Calculated properties

## FrNb(AsO4)2 (C2/m)
r2SCAN meta-GGA results
V<sub>zz</sub>(Fr): 9.90 ×10²¹ V/m²
asymmetry parameter of the electric field gradient at Fr: 0.75
V<sub>zz</sub>(Nb): 3.19 ×10²¹ V/m²
asymmetry parameter of the electric field gradient at Nb: 0.51
absolute value of eQV_zz/h at the niobium nucleus: 24.7 MHz
highest NQR transition frequency for Nb: 4.03 MHz

## Mg<sub>5</sub>In<sub>2</sub>Ga<sub>2</sub> (Cmce, orthorhombic)
r2SCAN meta-GGA results
V<sub>zz</sub>(In): -9.12 ×10²¹ V/m²
asymmetry parameter of the electric field gradient at In: 0.60
absolute value of eQV_zz/h at the indium nucleus: 170 MHz
highest NQR transition frequency for In: 27.5 MHz
V<sub>zz</sub>(Ga): 1.36 ×10²¹ V/m²
asymmetry parameter of the electric field gradient at Ga: 0.28

## Sc<sub>2</sub>Ir<sub>2</sub>Ga<sub>3</sub> (C2/m, monoclinic)
r2SCAN meta-GGA results
V<sub>zz</sub>(Sc): -3.57 ×10²¹ V/m²
asymmetry parameter of the electric field gradient at Sc: 0.37
absolute value of eQV_zz/h at the scandium nucleus: 19.0 MHz
highest NQR transition frequency for Sc: 4.01 MHz

## La<sub>3</sub>RuBi (P6<sub>3</sub>/mmc, hexagonal)
r2SCAN+rVV10 results
V<sub>zz</sub>(La): 6.88 ×10²¹ V/m²
asymmetry parameter of the electric field gradient at La: 0.76
absolute value of eQV_zz/h at the lanthanum nucleus: 34.3 MHz
highest NQR transition frequency for La: 6.89 MHz
V<sub>zz</sub>(Ru): -13.2 ×10²¹ V/m²
asymmetry parameter of the electric field gradient at Ru: 0.00

## Ag<sub>4</sub>Bi<sub>2</sub>O<sub>5</sub> (Pnna, orthorhombic)
r2SCAN meta-GGA results
V<sub>zz</sub>(Bi): -52.9 ×10²¹ V/m²
asymmetry parameter of the electric field gradient at Bi: 0.59
absolute value of eQV_zz/h at the bismuth nucleus: 540 MHz
highest NQR transition frequency for Bi: 87.5 MHz

## Cs<sub>2</sub>SiAs<sub>2</sub> (Ibam, orthorhombic)
r2SCAN+rVV10 results
V<sub>zz</sub>(Cs): -6.49 ×10²¹ V/m²
asymmetry parameter of the electric field gradient at Cs: 0.96
absolute value of eQV_zz/h at the cesium nucleus: 0.538 MHz
highest NQR transition frequency for Cs: 0.104 MHz
V<sub>zz</sub>(Si): 0.33 ×10²¹ V/m²
asymmetry parameter of the electric field gradient at Si: 0.87

## Ca<sub>2</sub>Cu<sub>4</sub>GeSi (P-3m1, trigonal)
r2SCAN meta-GGA results
V<sub>zz</sub>(Ca): -1.87 ×10²¹ V/m²
asymmetry parameter of the electric field gradient at Ca: 0.00
absolute value of eQV_zz/h at the calcium nucleus: 1.84 MHz
highest NQR transition frequency for Ca: 0.394 MHz
V<sub>zz</sub>(Ge): 5.12 ×10²¹ V/m²
asymmetry parameter of the electric field gradient at Ge: 0.00

## Ca<sub>2</sub>SnN (P2<sub>1</sub>/m, monoclinic)
r2SCAN meta-GGA results
V<sub>zz</sub>(Sn): -23.2 ×10²¹ V/m²
asymmetry parameter of the electric field gradient at Sn: 0.56
V<sub>zz</sub>(N): 1.45 ×10²¹ V/m²
asymmetry parameter of the electric field gradient at N: 0.01
absolute value of eQV_zz/h at the nitrogen nucleus: 0.716 MHz
highest NQR transition frequency for N: 0.538 MHz

## PdPt<sub>3</sub>Sb<sub>8</sub> (R-3, rhombohedral)
r2SCAN meta-GGA results
V<sub>zz</sub>(Pd): -2.92 ×10²¹ V/m²
asymmetry parameter of the electric field gradient at Pd: 0.00
absolute value of eQV_zz/h at the palladium nucleus: 46.7 MHz
highest NQR transition frequency for Pd: 14.0 MHz

## La<sub>8</sub>PdAl<sub>2</sub> (C2/m, monoclinic)
r2SCAN meta-GGA results
V<sub>zz</sub>(Pd): -3.71 ×10²¹ V/m²
asymmetry parameter of the electric field gradient at Pd: 0.50
absolute value of eQV_zz/h at the palladium nucleus: 59.2 MHz
highest NQR transition frequency for Pd: 17.0 MHz
V<sub>zz</sub>(Al): -1.24 ×10²¹ V/m²
asymmetry parameter of the electric field gradient at Al: 0.55

## La<sub>3</sub>Fe<sub>4</sub>Si<sub>4</sub> (I-43m, cubic)
r2SCAN meta-GGA results
V<sub>zz</sub>(La): -24.6 ×10²¹ V/m²
asymmetry parameter of the electric field gradient at La: 0.00
absolute value of eQV_zz/h at the lanthanum nucleus: 122 MHz
highest NQR transition frequency for La: 26.2 MHz
V<sub>zz</sub>(Fe): -3.15 ×10²¹ V/m²
asymmetry parameter of the electric field gradient at Fe: 0.00

## CaIr<sub>2</sub>Zn<sub>5</sub> (Immm, orthorhombic)
r2SCAN meta-GGA results
V<sub>zz</sub>(Ca): 4.57 ×10²¹ V/m²
asymmetry parameter of the electric field gradient at Ca: 0.13
absolute value of eQV_zz/h at the calcium nucleus: 4.51 MHz
highest NQR transition frequency for Ca: 0.964 MHz

## Ca2(Cl2)(SO4)2 (C2/m)
r2SCAN meta-GGA results
V<sub>zz</sub>(Ca): -1.78 ×10²¹ V/m²
asymmetry parameter of the electric field gradient at Ca: 0.09
absolute value of eQV_zz/h at the calcium nucleus: 1.76 MHz
highest NQR transition frequency for Ca: 0.376 MHz
V<sub>zz</sub>(S): 1.28 ×10²¹ V/m²
asymmetry parameter of the electric field gradient at S: 0.97

## K<sub>2</sub>PdAs<sub>2</sub>Se<sub>6</sub> (P-3, trigonal)
r2SCAN+rVV10 results
V<sub>zz</sub>(K): -0.63 ×10²¹ V/m²
asymmetry parameter of the electric field gradient at K: 0.00
absolute value of eQV_zz/h at the potassium nucleus: 0.926 MHz
highest NQR transition frequency for K: 0.463 MHz
V<sub>zz</sub>(As): -16.3 ×10²¹ V/m²
asymmetry parameter of the electric field gradient at As: 0.00

## Y<sub>7</sub>RhS<sub>5</sub> (Cmcm, orthorhombic)
r2SCAN meta-GGA results
V<sub>zz</sub>(Rh): -12.9 ×10²¹ V/m²
asymmetry parameter of the electric field gradient at Rh: 0.50

## Fr4Br3Cl (Pm-3m)
r2SCAN+rVV10 results
V<sub>zz</sub>(Br): 0.018 ×10²¹ V/m²
asymmetry parameter of the electric field gradient at Br: 0.00
absolute value of eQV_zz/h at the bromine nucleus: 0.132 MHz
highest NQR transition frequency for Br: 0.066 MHz
V<sub>zz</sub>(Cl): 0.00 ×10²¹ V/m²